DFT results

r²SCAN+rVV10 gives Mo6SnTe6 (C2/m) a monolayer thickness excluding van der Waals radii of 6.38 Å, a bulk layer spacing d of 7.69 Å and a d_min (interlayer, atom to atom) of 3.90 Å.
r²SCAN+rVV10 predicts that NiPdTe2 (Immm) has a monolayer thickness excluding van der Waals radii of 3.52 Å, a bulk layer spacing d of 6.10 Å and a d_min (interlayer, atom to atom) of 3.78 Å.
r²SCAN+rVV10 predicts that CuZn(OH)3Cl (P21/m) has a monolayer thickness excluding van der Waals radii of 3.89 Å, a bulk layer spacing d of 5.66 Å and a d_min (interlayer, atom to atom) of 2.31 Å.
r²SCAN+rVV10 gives C2H2AgN7O4 (P212121) a monolayer thickness excluding van der Waals radii of 7.12 Å, a bulk layer spacing d of 7.46 Å and a d_min (interlayer, atom to atom) of 2.26 Å.
r²SCAN+rVV10 gives CeBiNSe2 (P4/nmm) a monolayer thickness excluding van der Waals radii of 11.84 Å, a strain ε of the layer when freed from the bulk of -0.4 %, a bulk layer spacing d of 14.67 Å and a d_min (interlayer, atom to atom) of 3.48 Å.
r²SCAN+rVV10 gives C18H12N2O4Zn (P-1) a monolayer thickness excluding van der Waals radii of 11.23 Å, a bulk layer spacing d of 7.00 Å and a d_min (interlayer, atom to atom) of 2.05 Å.
r²SCAN+rVV10 gives CeS3 (P21/m) a monolayer thickness excluding van der Waals radii of 6.00 Å, a bulk layer spacing d of 8.86 Å and a d_min (interlayer, atom to atom) of 3.64 Å.
r²SCAN+rVV10 predicts that Br8CeRb2 (C2/m) has a monolayer thickness excluding van der Waals radii of 3.77 Å, a bulk layer spacing d of 5.49 Å and a d_min (interlayer, atom to atom) of 3.75 Å.
r²SCAN+rVV10 gives YSeBr (Pmmn) a monolayer thickness excluding van der Waals radii of 6.17 Å, a bulk layer spacing d of 7.94 Å and a d_min (interlayer, atom to atom) of 3.92 Å.
r²SCAN+rVV10 gives aluminium monoselenide (AlSe) (R3m) a monolayer thickness excluding van der Waals radii of 4.87 Å, a strain ε of the layer when freed from the bulk of 0.0 %, a bulk layer spacing d of 8.22 Å and a d_min (interlayer, atom to atom) of 3.99 Å.
r²SCAN+rVV10 gives ordered GeSe0.25S0.75 (P-1) a monolayer thickness excluding van der Waals radii of 2.60 Å, a bulk layer spacing d of 5.33 Å and a d_min (interlayer, atom to atom) of 3.30 Å.
r²SCAN+rVV10 gives CaO6S2 (R3) a monolayer thickness excluding van der Waals radii of 2.84 Å, a strain ε of the layer when freed from the bulk of 0.9 %, a bulk layer spacing d of 5.55 Å and a d_min (interlayer, atom to atom) of 3.16 Å.